Calculated properties

r2SCAN meta-GGA predicts that Pd2NiSi [Cmcm] has a Re(ε) at 633 nm of -4.6 and an imaginary permittivity ε″ at 633 nm of 17. r2SCAN meta-GGA predicts that rutile niobium dioxide has a Re(ε) at 633 nm of -0.43 and an imaginary permittivity ε″ at 633 nm of 1.5. r2SCAN meta-GGA predicts that hexagonal Hf3CoAl3Ge2 [P-62m] has a Re(ε) at 633 nm of 7.3 and an imaginary permittivity ε″ at 633 nm of 25. r2SCAN meta-GGA gives cubic Sc6Ir7Ga16 [Fm-3m] a Re(ε) at 633 nm of 1.1 and an imaginary permittivity ε″ at 633 nm of 18. r2SCAN meta-GGA gives HfZrGe [P-62m] a Re(ε) at 633 nm of 3.1 and an imaginary permittivity ε″ at 633 nm of 31. r2SCAN meta-GGA gives monoclinic Pd3Au2Zn2 [C2/m] a Re(ε) at 633 nm of -5.2 and an imaginary permittivity ε″ at 633 nm of 14. r2SCAN meta-GGA gives Ca6Pd5Au [Immm] a Re(ε) at 633 nm of -12 and an imaginary permittivity ε″ at 633 nm of 8.0. r2SCAN meta-GGA gives tetragonal TiNiPt2 [P4/mmm] a Re(ε) at 633 nm of 12 and an imaginary permittivity ε″ at 633 nm of 45.